Simulation summary

Crystal, System, Method, Remark, Result
amorphous In-Ga-Zn oxide (In:Ga:Zn = 1:3:6), "O atom (neighbours Ga at 1.94 Å (which has 4 O), Zn at 2.00 Å (5 O), Zn at 2.03 Å (4 O), In at 2.17 Å (5 O); 2.52 Å from the defect) at an O vacancy (charge +2; the missing O was bonded to 1 In, 1 Ga and 2 Zn; nearest metals Ga at 2.2 Å, Zn at 2.2 Å, Zn at 2.3 Å, In at 2.5 Å and Zn at 2.9 Å)", r2SCAN with half a core hole, such values missed their lab check; a learned potential made the glass, chemical shift of the O K absorption edge onset vs. the same atom with the defect absent -0.01 eV; O K-edge XAS centroid shift vs. the same atom in the defect-free structure -0.12 eV
amorphous Ga-Zn-O with Ga:Zn = 1:1, "O atom (neighbours Ga at 1.85 Å (which has 4 O), Ga at 2.00 Å (6 O), Zn at 2.04 Å (4 O), Zn at 2.18 Å (3 O); 2.87 Å from the defect) at an O vacancy (charge 0; the missing O was bonded to 1 Ga and 2 Zn; nearest metals Zn at 1.4 Å, Ga at 1.7 Å, Zn at 1.9 Å, Ga at 3.1 Å and Ga at 3.4 Å)", r2SCAN with half a core hole, such values missed their lab check; a learned potential made the glass, chemical shift of the O K absorption edge onset vs. the same atom with the defect absent -0.20 eV; O K-edge XAS centroid shift vs. the same atom in the defect-free structure -0.01 eV
amorphous In-Zn-O with In:Zn = 1:3, O atom (of those within 4 Å) whose 1s level changes most at an O vacancy (charge +2), LAK with a full core hole on r2SCAN geometries, such values missed their lab check; a learned potential made the glass; some sites include a lasting rearrangement of the glass, "mean shift of the O K-edge absorption onset for the 8 sites coordinated by 2 In and 2 Zn, relative to the same atom in the defect-free structure -0.18 eV; mean shift of the O K-edge absorption onset for the 14 sites coordinated by 1 In and 3 Zn, relative to the same atom in the defect-free structure 0.03 eV; edge-onset shift of the O K-edge X-ray absorption, same atom with versus without the defect, mean over 8 sites bonded to 4 Zn -0.36 eV; O K-edge absorption centroid shift relative to the same atom without the defect, averaged over 34 sites -0.07 eV; lowest value over 34 sites of the oxygen K-edge X-ray absorption centroid shift, referenced to the same atom without the defect -1.01 eV; shift in the center of gravity of the O K-edge absorption spectrum relative to the same atom in the defect-free structure, highest value among 34 sites 0.56 eV"
amorphous In-Ga-Zn-O (In:Ga:Zn = 4:1:1), "O atom (of a hydroxyl; neighbours In at 2.21 Å (which has 6 O), In at 2.25 Å (6 O), In at 2.30 Å (6 O); H at 1.018 Å; 1.02 Å from the defect) at interstitial H (charge +1; as a hydroxyl; nearest metals In at 2.5 Å, In at 2.6 Å, In at 2.6 Å, In at 2.7 Å and Ga at 2.8 Å)", r2SCAN with half a core hole, such values missed their lab check; a learned potential made the glass, chemical shift of the O K absorption edge onset vs. the same atom with the defect absent 1.72 eV; O K-edge XAS centroid shift vs. the same atom in the defect-free structure 1.43 eV
Ga2O3 in the amorphous phase, "O atom (of a hydroxyl; neighbours Ga at 1.87 Å (which has 4 O), Ga at 2.22 Å (5 O); H at 0.969 Å; 0.97 Å from the defect) at interstitial H (charge +1; as a hydroxyl; nearest metals Ga at 2.4 Å, Ga at 2.7 Å, Ga at 3.1 Å, Ga at 3.3 Å and Ga at 3.3 Å)", r2SCAN with a full core hole, such values missed their lab check; a learned potential made the glass, chemical shift of the O K absorption edge onset vs. the same atom with the defect absent 1.03 eV; O K-edge XAS centroid shift vs. the same atom in the defect-free structure 0.74 eV
amorphous In-Ga-O with In:Ga = 1:2, "O atom (of a hydroxyl; neighbours In at 2.13 Å (which has 6 O), In at 2.17 Å (6 O); H at 0.980 Å; 0.98 Å from the defect) at interstitial H (charge +1; as a hydroxyl; nearest metals Ga at 2.4 Å, In at 2.5 Å, Ga at 2.6 Å, In at 2.7 Å and Ga at 2.8 Å)", LAK with a full core hole on r2SCAN geometries, such values missed their lab check; a learned potential made the glass, chemical shift of the O K absorption edge onset vs. the same atom with the defect absent 1.90 eV; O K-edge XAS centroid shift vs. the same atom in the defect-free structure 1.02 eV
amorphous In-Ga-Zn-O (In:Ga:Zn = 5:1:3), "O atom (neighbours Zn at 1.95 Å (which has 4 O), In at 2.10 Å (5 O), In at 2.20 Å (5 O), In at 2.37 Å (6 O); 1.8 Å from the defect) at an O vacancy (charge +2; the missing O was bonded to 2 In and 2 Zn; nearest metals Zn at 1.8 Å, Zn at 2.0 Å, In at 2.4 Å, In at 2.4 Å and Ga at 3.1 Å)", LAK with a full core hole on r2SCAN geometries, such values missed their lab check; a learned potential made the glass; includes a lasting rearrangement of the glass, chemical shift of the O K absorption edge onset vs. the same atom with the defect absent 0.17 eV; O K-edge XAS centroid shift vs. the same atom in the defect-free structure 0.04 eV
amorphous Ga-Zn-O with Ga:Zn = 1:5, "O atom (neighbours Zn at 1.87 Å (which has 3 O), Zn at 1.89 Å (4 O), Zn at 1.89 Å (4 O), Zn at 2.20 Å (5 O); 3.66 Å from the defect) at an O vacancy (charge +2; the missing O was bonded to 4 Zn; nearest metals Zn at 2.3 Å, Zn at 2.4 Å, Zn at 2.6 Å, Zn at 3.3 Å and Zn at 3.4 Å)", r2SCAN with half a core hole, such values missed their lab check; a learned potential made the glass, chemical shift of the O K absorption edge onset vs. the same atom with the defect absent -0.41 eV; O K-edge XAS centroid shift vs. the same atom in the defect-free structure -0.16 eV
amorphous Ga-Zn-O with Ga:Zn = 5:1, "O atom (neighbours Ga at 1.89 Å (which has 3 O), Ga at 1.98 Å (5 O), Ga at 2.06 Å (5 O); 3.02 Å from the defect) at an O vacancy (charge 0; the missing O was bonded to 3 Ga and 1 Zn; nearest metals Ga at 1.4 Å, Ga at 1.8 Å, Zn at 2.6 Å, Ga at 2.8 Å and Ga at 3.5 Å)", r2SCAN with a full core hole, such values missed their lab check; a learned potential made the glass; includes a lasting rearrangement of the glass, chemical shift of the O K absorption edge onset vs. the same atom with the defect absent -0.40 eV; O K-edge XAS centroid shift vs. the same atom in the defect-free structure -0.13 eV
amorphous Ga-Zn-O with Ga:Zn = 1:2, "O atom (of a hydroxyl; neighbours Ga at 1.88 Å (which has 4 O), Zn at 1.98 Å (4 O), Zn at 2.24 Å (5 O); H at 1.003 Å; 1.0 Å from the defect) at interstitial H (charge +1; as a hydroxyl; nearest metals Ga at 2.4 Å, Zn at 2.5 Å, Zn at 2.5 Å, Zn at 2.6 Å and Zn at 2.8 Å)", LAK with a full core hole on r2SCAN geometries, such values missed their lab check; a learned potential made the glass; includes a lasting rearrangement of the glass, chemical shift of the O K absorption edge onset vs. the same atom with the defect absent 2.03 eV; O K-edge XAS centroid shift vs. the same atom in the defect-free structure 1.02 eV
amorphous In-Zn-O with In:Zn = 1:2, "O atom (neighbours Zn at 1.99 Å (which has 4 O), Zn at 2.01 Å (4 O), Zn at 2.01 Å (4 O), In at 2.08 Å (4 O); 2.63 Å from the defect) at an O vacancy (charge 0; the missing O was bonded to 2 In and 1 Zn; nearest metals In at 1.6 Å, Zn at 1.6 Å, In at 2.1 Å, Zn at 2.9 Å and Zn at 3.2 Å)", r2SCAN with half a core hole, such values missed their lab check; a learned potential made the glass, chemical shift of the O K absorption edge onset vs. the same atom with the defect absent -1.05 eV; O K-edge XAS centroid shift vs. the same atom in the defect-free structure -0.29 eV
amorphous In-Ga-Zn oxide (In:Ga:Zn = 3:1:1), "O atom (neighbours Ga at 1.90 Å (which has 5 O), In at 2.01 Å (4 O), In at 2.03 Å (5 O); 2.67 Å from the defect) at an O vacancy (charge 0; the missing O was bonded to 4 In; nearest metals In at 1.9 Å, In at 2.3 Å, In at 2.6 Å, In at 2.6 Å and In at 2.8 Å)", r2SCAN with a full core hole, such values missed their lab check; a learned potential made the glass; it may ionize in a larger cell, chemical shift of the O K absorption edge onset vs. the same atom with the defect absent -0.36 eV; O K-edge XAS centroid shift vs. the same atom in the defect-free structure -0.02 eV
amorphous In-Ga oxide (In:Ga = 1:1), "O atom (of a hydroxyl; neighbours In at 2.18 Å (which has 5 O), In at 2.18 Å (6 O), In at 2.39 Å (6 O); H at 0.976 Å; 0.98 Å from the defect) at interstitial H (charge +1; as a hydroxyl; nearest metals In at 2.5 Å, In at 2.6 Å, In at 2.7 Å, Ga at 2.8 Å and Ga at 2.8 Å)", LAK with a full core hole on r2SCAN geometries, such values missed their lab check; a learned potential made the glass; includes a lasting rearrangement of the glass, chemical shift of the O K absorption edge onset vs. the same atom with the defect absent 2.48 eV; O K-edge XAS centroid shift vs. the same atom in the defect-free structure 1.05 eV
amorphous In-Ga-Zn oxide (In:Ga:Zn = 1:1:2), "O atom (neighbours Ga at 1.91 Å (which has 4 O), Ga at 1.98 Å (4 O), In at 2.19 Å (5 O), In at 2.26 Å (6 O); 2.0 Å from the defect) at an O vacancy (charge +2; the missing O was bonded to 1 In and 2 Ga; nearest metals Ga at 1.8 Å, In at 2.4 Å, Ga at 2.7 Å, Ga at 3.2 Å and In at 3.6 Å)", r2SCAN with a full core hole, such values missed their lab check; a learned potential made the glass, chemical shift of the O K absorption edge onset vs. the same atom with the defect absent 0.00 eV; O K-edge XAS centroid shift vs. the same atom in the defect-free structure 0.06 eV
a-InGaZnO4 (cooling rate 3 K/ps), "O atom (neighbours Ga at 1.85 Å (which has 4 O), In at 2.06 Å (5 O), In at 2.26 Å (5 O); 3.21 Å from the defect) at an O vacancy (charge 0; the missing O was bonded to 3 In and 1 Zn; nearest metals Zn at 1.7 Å, In at 1.8 Å, In at 2.6 Å, In at 3.1 Å and In at 3.3 Å)", LAK with a full core hole on r2SCAN geometries, such values missed their lab check; a learned potential made the glass, chemical shift of the O K absorption edge onset vs. the same atom with the defect absent -0.76 eV; O K-edge XAS centroid shift vs. the same atom in the defect-free structure -0.06 eV
amorphous In-Ga-O with In:Ga = 2:1, "O atom (of a hydroxyl; neighbours In at 2.13 Å (which has 6 O), In at 2.16 Å (6 O); H at 0.985 Å; 0.98 Å from the defect) at interstitial H (charge +1; as a hydroxyl; nearest metals In at 2.5 Å, In at 2.6 Å, In at 2.7 Å, In at 2.7 Å and Ga at 3.2 Å)", r2SCAN with a full core hole, such values missed their lab check; a learned potential made the glass, chemical shift of the O K absorption edge onset vs. the same atom with the defect absent 1.42 eV; O K-edge XAS centroid shift vs. the same atom in the defect-free structure 0.91 eV